compound; system; method; remark; vertical level above valence band of monolayer WSe2 (charge 0 to -1) [eV]; relaxation energy after the vertical transition (charge 0 to -1) [eV]; mass-weighted displacement ΔQ between the charge states (0/-1) [amu^½ Å]
interstitial O near the interface of amorphous HfO2 on monolayer WSe2; 0.1 Å into the monolayer WSe2 from interface 1, bonded to 1 Hf + 1 Se at charge 0, bonded to 3 Hf at charge -2; HSE06+D3(BJ); "one site in one model; a metastable level; includes a wider rearrangement of the stack; not converged with the cell's size; this method missed its lab check; includes rebonding"; 1.55; 0.82; 4.1